Simulation summary

Within rev-vdW-DF2 with HSE06 band edges, Cl incorporated on the O sublattice in ceria (CeO2) [Fm-3m, No. 225] (using elemental reference phases for the atomic chemical potentials) (remark: not checked against measurements) is found to have a formation energy ΔEf with the Fermi level at the center of the bandgap of 2.56 eV and a most stable charge state with the Fermi level at midgap of 1 e.
The reaction [C5H13O2Si]* + Mo(cht)(CO)3 → [C5H13O2Si]Mo(cht)(CO)2* + CO (Mo(cht)(CO)3 = tricarbonyl(cycloheptatriene)molybdenum) at a full inhibitor layer of trimethoxy(propyl)silane (bound by Si(nPr)(OMe)3 + H* → SiC5H13O2* + CH4O; 2.8 per nm²) on amorphous SiO2 with 4.1 OH per nm² (1.45 nm² cell, gas at 10 Pa) was studied in transition-state theory on r²SCAN+rVV10 (remark: not checked against measurements; an unconfirmed saddle; one patch of a glass that a learned potential made; the slab has a lower form; with estimated vibrations), where its common logarithm of the net per-site reaction rate in s⁻¹ at 150 °C, competition from other reactions ignored equals -16.9, its common logarithm of the net per-site reaction rate in s⁻¹ at 250 °C, competition from other reactions ignored equals -13.9 and its common logarithm of the net per-site reaction rate in s⁻¹ at 350 °C, competition from other reactions ignored equals -11.9.
the Cl-loss channel forming SiCl(NH2)2⁻ in DEA to gaseous SiCl2(NH2)2 was studied in CCSD(T)//ωB97X-D3(BJ) (remark: not checked against measurements), where its thermodynamic energy threshold E_thr at 0 K equals 3.36 eV.
Within LAK + defect scattering theory, In on Mo's site in Mo [Im-3m] is found to have a specific residual resistivity (dilute limit) of 7.09 μΩ cm per at.%.